DFT results

According to TASK on r2SCAN geometries, P42/mnm SnO$_2$ with [F_O] = 1.7×10²¹ cm⁻³ (3.12% of O sites) (periodic charge-neutral doping, pristine r2SCAN lattice constants, SOC not included) (remark: the same calculation in HSE06 missed its lab check) has a Fermi level above the valence band edge of 4.043 eV, a rise of the absorption edge of 1.627 eV, an optical effective mass of the electrons of 0.461 m_e and a unscreened plasma energy of 2.27 eV.
According to r²SCAN, InP (F-43m) with S on 3.12% of the P sites (6.1×10²⁰ cm⁻³) (periodic array of neutral dopants, at the undoped r2SCAN+rVV10 lattice, no spin-orbit coupling) (remark: the same calculation in HSE06 missed its lab check; the Fermi level is uncertain; the sampled k-points may miss some valleys) has a Fermi level above the valence band edge of 1.989 eV and a rise of the absorption edge of 0.988 eV.
At the r²SCAN level, the 3C polytype of SiC (F-43m) with tellurium substituting for 6.25% of the silicon at a dopant density of 3.0×10²¹ cm⁻³ (periodic charge-neutral doping, pristine r2SCAN lattice constants, SOC not included) (remark: the same calculation in HSE06 missed its lab check; the Fermi level is uncertain) shows a Fermi level above the valence band edge of 2.894 eV.
At the HSE06 on r2SCAN geometries level, InGaZnO4 (R3m) with Si on 11.1% of the In sites (1.4×10²¹ cm⁻³) (crystal with Ga and Zn in separate layers, periodic array of neutral dopants, at the undoped r2SCAN lattice, no spin-orbit coupling) (remark: this method missed its lab check) shows a Fermi level above the valence band edge of 4.076 eV, a rise of the absorption edge of 1.093 eV, an optical effective mass of the electrons of 0.452 m_e and a unscreened plasma energy of 2.04 eV.